Simulation summary

Formula; Space group; System; Functional; Result
tetragonal SnWO5; I4mm; -; GGA-PBE; E_form -1.72 eV atom⁻¹
NiPtAsI; P3m1; -; GGA-PBE; "crystal density 9.364 g/cm3; ⟨d_NN⟩ 2.579 Å; lattice parameter a 3.815 Å; Ni-site bond length averaged over the 7 nearest neighbours 2.618 Å"
monoclinic TaNbN2; C2; -1.2% uniaxial strain parallel to [100]; LDA; hole effective mass (harmonic mean over directions) 0.788 m₀
cubic LiRuSc2; Fm-3m; -; GGA-PBEsol; volume 16.8 Å^3/atom